Calculated properties

Crystal & System & Theory & Remark & Result \\
\hline
interstitial C in the Rh(100) subsurface & C areal density 1.7 nm⁻², energetically preferred site in the top 2.15 Å of the solid & r2SCAN+rVV10 on rescaled rev-vdW-DF2 geometries & the same calculation in rev-vdW-DF2 missed its lab check on pure metals & E_abs(C) relative to gas-phase CH4 minus 2 H2 (negative = energetically favorable) 2.16 eV; ΔE relative to on-surface C 1.50 eV \\
N at a subsurface interstitial site of the Al/Ni-terminated NiAl(110) surface & N areal density 1.4 nm⁻², energetically preferred site in the top 2.15 Å of the solid & BEEF-vdW on rescaled rev-vdW-DF2 geometries & the same calculation in rev-vdW-DF2 missed its lab check on pure metals & solution energy of nitrogen with respect to gaseous NH3 less 3/2 H2 (exothermic negative) 1.72 eV; ΔE relative to on-surface N 0.97 eV \\
F at a subsurface interstitial site of the Al/Rh-terminated RhAl(110) surface & 1.3 F/nm², most stable site at a depth of 2.15–4.3 Å & RPBE on rescaled rev-vdW-DF2 geometries & the same calculation in rev-vdW-DF2 missed its lab check on pure metals & reaction energy for HF(g) → F(absorbed) + ½ H2(g) (negative if exothermic) 3.98 eV \\
interstitial S in the subsurface of Al-terminated RuAl(100) & S areal density 1.4 nm⁻², energetically preferred site in the top 2.15 Å of the solid & rev-vdW-DF2 & this method missed its lab check on pure metals; a host atom moved far off its site; metastable, as a structure with a displaced host atom lies over 1 eV lower & absorption energy E_abs (S from gaseous H2S minus H2, negative values exothermic) 2.16 eV; ΔE relative to on-surface S 4.05 eV \\
interstitial F in the Mo(110) subsurface & 1.8 F/nm², most stable site at a depth of 2.15–4.3 Å & rev-vdW-DF2 & this method missed its lab check on pure metals & reaction energy for HF(g) → F(absorbed) + ½ H2(g) (negative if exothermic) 3.92 eV; ΔE relative to on-surface F 5.27 eV \\
H at a subsurface interstitial site of the Co/Si-terminated CoSi(100) surface & 1.3 H/nm², most stable site at a depth of 2.15–4.3 Å & rev-vdW-DF2 & this method missed its lab check on pure metals; the clean slab may be magnetic & energy change per hydrogen atom absorbed from H2 gas (negative if energy is released) 0.76 eV \\
interstitial H in the Cu(100) subsurface & H areal density 1.7 nm⁻², energetically preferred site in the top 2.15 Å of the solid & BEEF-vdW on rescaled rev-vdW-DF2 geometries & the same calculation in rev-vdW-DF2 missed its lab check on pure metals & energy change per hydrogen atom absorbed from H2 gas (negative if energy is released) 0.77 eV; ΔE relative to on-surface H 0.64 eV \\
interstitial Si in the subsurface of Al-terminated Al3Ta(110) & 1.4 Si/nm², most stable site at a depth of 2.15–5 Å & RPBE on rescaled rev-vdW-DF2 geometries & the same calculation in rev-vdW-DF2 missed its lab check on pure metals; metastable, as a structure with a displaced host atom lies over 1 eV lower & absorption energy (Si taken from solid Si, negative if exothermic) 3.22 eV \\
C at a subsurface interstitial site of the Co/Si-terminated CoSi2(110) surface & C areal density 1.2 nm⁻², energetically preferred site in the top 2.15 Å of the solid & BEEF-vdW on rescaled rev-vdW-DF2 geometries & the same calculation in rev-vdW-DF2 missed its lab check on pure metals & E_abs(C) relative to gas-phase CH4 minus 2 H2 (negative = energetically favorable) 2.90 eV; ΔE relative to on-surface C 0.49 eV \\
subsurface interstitial B under the Ni/Si-terminated NiSi(111) surface & axes b < a < c, 1.3 B atoms/nm², most stable site 2.15 to 4.3 Å deep & RPBE on rescaled rev-vdW-DF2 geometries & the same calculation in rev-vdW-DF2 missed its lab check on pure metals & solution energy of boron with respect to gaseous BH3 less 3/2 H2 (exothermic negative) 0.78 eV; ΔE relative to on-surface B 1.58 eV \\
F at a subsurface interstitial site of the Al/Co-terminated CoAl(110) surface & 1.5 F/nm², most stable site at a depth of 2.15–4.3 Å & BEEF-vdW on rescaled rev-vdW-DF2 geometries & the same calculation in rev-vdW-DF2 missed its lab check on pure metals & reaction energy for HF(g) → F(absorbed) + ½ H2(g) (negative if exothermic) 3.55 eV; ΔE relative to on-surface F 4.46 eV \\
interstitial C in the subsurface of Si-terminated Mo3Si(110) & C areal density 1.5 nm⁻², energetically preferred site in the top 2.15 Å of the solid & BEEF-vdW on rescaled rev-vdW-DF2 geometries & the same calculation in rev-vdW-DF2 missed its lab check on pure metals & E_abs(C) relative to gas-phase CH4 minus 2 H2 (negative = energetically favorable) 2.59 eV; ΔE relative to on-surface C 0.11 eV \\
S at a subsurface interstitial site of Si-terminated tetragonal MoSi2(112) & 1.2 S/nm², most stable site at a depth of 2.15–4.3 Å & BEEF-vdW on rescaled rev-vdW-DF2 geometries & the same calculation in rev-vdW-DF2 missed its lab check on pure metals; metastable, as a structure with a displaced host atom lies over 1 eV lower & absorption energy E_abs (S from gaseous H2S minus H2, negative values exothermic) 5.40 eV; ΔE relative to on-surface S 6.65 eV \\
interstitial H in the Pd(111) subsurface & 1.7 H/nm², most stable site at a depth of 2.15–4.3 Å & rev-vdW-DF2 & this method missed its lab check on pure metals & energy change per hydrogen atom absorbed from H2 gas (negative if energy is released) -0.03 eV; ΔE relative to on-surface H 0.54 eV \\
subsurface interstitial H under the stepped Ru(10-15) surface & 1.0 H atoms/nm², most stable site up to 2.15 Å deep & r2SCAN+rVV10 on rescaled rev-vdW-DF2 geometries & the same calculation in rev-vdW-DF2 missed its lab check on pure metals & energy change per hydrogen atom absorbed from H2 gas (negative if energy is released) 0.30 eV; ΔE relative to on-surface H 1.06 eV \\
N at a subsurface interstitial site of Al-terminated θ-CuAl2(001) & 1.4 N/nm², most stable site at a depth of 2.15–5 Å & RPBE on rescaled rev-vdW-DF2 geometries & the same calculation in rev-vdW-DF2 missed its lab check on pure metals & solution energy of nitrogen with respect to gaseous NH3 less 3/2 H2 (exothermic negative) 0.36 eV; ΔE relative to on-surface N 0.54 eV \\
subsurface interstitial Si under the Al/Sc-terminated Al3Sc(111) surface & 1.1 Si atoms/nm², most stable site up to 2.15 Å deep & BEEF-vdW on rescaled rev-vdW-DF2 geometries & the same calculation in rev-vdW-DF2 missed its lab check on pure metals; metastable, as a structure with a displaced host atom lies lower & absorption energy (Si taken from solid Si, negative if exothermic) 0.63 eV; ΔE relative to on-surface Si 0.93 eV \\
interstitial N in the subsurface of Si-terminated NiSi2(111) & 2.0 N/nm², most stable site at a depth of 2.58–5.16 Å & BEEF-vdW on rescaled rev-vdW-DF2 geometries & the same calculation in rev-vdW-DF2 missed its lab check on pure metals; a whole plane shifted sideways, so it may depend on the slab's size & solution energy of nitrogen with respect to gaseous NH3 less 3/2 H2 (exothermic negative) 2.26 eV; ΔE relative to on-surface N 0.78 eV \\
subsurface interstitial H under the Si-terminated IrSi(011) surface & axes b < a < c, 1.3 H atoms/nm², most stable site up to 2.15 Å deep & r2SCAN+rVV10 on rescaled rev-vdW-DF2 geometries & the same calculation in rev-vdW-DF2 missed its lab check on pure metals & energy change per hydrogen atom absorbed from H2 gas (negative if energy is released) 0.65 eV; ΔE relative to on-surface H 1.17 eV \\
subsurface interstitial N under the Si-terminated MnP-type RhSi(011) surface & axes b < a < c, 1.3 N atoms/nm², most stable site up to 2.15 Å deep & rev-vdW-DF2 & this method missed its lab check on pure metals & solution energy of nitrogen with respect to gaseous NH3 less 3/2 H2 (exothermic negative) 2.52 eV; ΔE relative to on-surface N 1.04 eV \\
subsurface interstitial Cl under the Si-terminated tetragonal WSi2(112) surface & 1.2 Cl atoms/nm², most stable site 2.15 to 4.3 Å deep & BEEF-vdW on rescaled rev-vdW-DF2 geometries & the same calculation in rev-vdW-DF2 missed its lab check on pure metals; metastable, as a structure with a displaced host atom lies lower & reaction energy for HCl(g) → Cl(absorbed) + ½ H2(g) (negative if exothermic) 8.52 eV; ΔE relative to on-surface Cl 10.07 eV \\
subsurface interstitial H under the Ru/Si-terminated CsCl-type RuSi(110) surface & 1.4 H atoms/nm², most stable site up to 2.15 Å deep & r2SCAN+rVV10 on rescaled rev-vdW-DF2 geometries & the same calculation in rev-vdW-DF2 missed its lab check on pure metals & energy change per hydrogen atom absorbed from H2 gas (negative if energy is released) 0.91 eV; ΔE relative to on-surface H 1.19 eV \\